| Crystal | Space group | Case | observed | Method | Remark | Result |
|---|---|---|---|---|---|---|
| La4Pt3Ag | Pmm2 | - | - | r2SCAN+D3(BJ)-ATM | - | density of states within about 0.4 eV of the Fermi energy 0.772 states/eV per atom |
| W2Si | Fddd | - | - | r2SCAN+SOC | - | density of states within about 0.4 eV of the Fermi energy 0.471 states/eV per atom |
| rhombohedral InSnSb | R3m, #160 | Pt at the In position (Pt(In)) (site 1 of 2), 1/8 substitution | - | PET-MAD-S 1.6 (machine-learned potential) | - | ΔE_sub -0.11 eV |
| (111)-oriented antifluorite magnesium germanide surface | Fm-3m, #225 | film 11.0 angstroms in thickness | - | r²SCAN | - | ionization energy 3.35 eV |
| rhombohedral RuTlF6 | R-3m, #166 | - | - | HSE06 | - | magnetization M 0.38 μB per atom |
| BaPd2Ge | P63/mmc | (11-20) surface, 6.6 Å film | - | vdW-DF3-opt1 | doubtful: it includes the strain energy of another functional's geometry | surface energy γ 0.97 J m-2 |
| (101)-oriented tetragonal Ca3Ga2O6 surface | I4/mmm, #139 | film 7.4 angstroms in thickness | - | HSE06 | - | CBM depth below vacuum 2.80 eV |
| trigonal AsSCl | P3m1, #156 | - | - | PBEsol+D3 | - | B0 40 GPa |
| 8H-zinc sulfide | P6_3mc, #186 | C at the Zn position (C(Zn)) (site 2 of 4), 1/24 substitution | undoped ZnS (8H, P63mc): band gap = 3.83 eV | r2SCAN+D3(BJ)-ATM | - | computed largest energy gap near the Fermi level 1.135 eV; computed ε(lowest unoccupied) − ε(highest occupied) 1.135 eV |
| Mg2ScZn | F-43m | neutral Sc-on-Mg antisite (next to 4 Mg and 4 Zn), 32-atom cell, from the pure elements | - | PBEsol | - | defect formation energy -0.08 eV |
| tetragonal Mn2IrRh2PtGa2 | P-4m2, #115 | - | - | r²SCAN | - | magnetization M 1.15 μB per atom |
| tetragonal Mg2HgZnTe4 | P-4m2, #115 | - | - | HSE06 | - | computed largest energy gap near the Fermi level 1.808 eV; computed ε(lowest unoccupied) − ε(highest occupied) 1.808 eV |
| monoclinic Ba4Bi2O | P2_1/m, #11 | neutral interstitial Cu (Cu(i)), 28-atom supercell, referenced to the pure elements | - | r²SCAN | doubtful | defect formation energy 1.43 eV |
| tetragonal ScTi4Rh5 | P4/mmm, #123 | - | - | r2SCAN+SOC | - | density of states within about 0.2 eV of the Fermi energy 0.987 states/eV per atom |
| (110)-oriented cubic Mn2IrSi surface | F-43m, #216 | film 8.1 angstroms in thickness | - | LDA | doubtful: it includes the strain energy of another functional's geometry | surface energy γ 2.94 J m-2 |
| tetragonal SrPdSn3 | I4mm, #107 | Zr at the Sr position (Zr(Sr)), 1/5 substitution | - | HSE06 | doubtful: it includes the strain energy of another functional's geometry | ΔE_sub 2.73 eV |